DFT results

Compound; System; Functional; Remark; QCC C_Q for Zn-67 [MHz]; Asymmetry parameter η of the electric field gradient tensor
amorphous InGaZnO4; "Zn atom (bonded to 5 O; 3.89 Å from the defect) at an O vacancy holding one H (charge -1; as H on metal; the missing O was bonded to 1 In, 1 Ga and 1 Zn; nearest metals Zn at 2.0 Å, In at 2.1 Å, Ga at 2.2 Å, Ga at 2.6 Å and Ga at 2.9 Å)"; DFT-r2SCAN; "such values missed their lab check; a learned potential made the glass; it may ionize in a larger cell; metals trap two of the electrons, and in HSE06 such forms are almost never as stable as charge +1"; -27.4; 0.63